Within ωB97X-D3(BJ), gaseous Si(NEt2) (name: (diethylamido)silicon) is found to have a vibrational zero-point energy of 3.831 eV.

Within ωB97X-D3(BJ), gaseous MnOCl (name: chlorooxomanganese) is found to have a vibrational zero-point energy of 0.074 eV.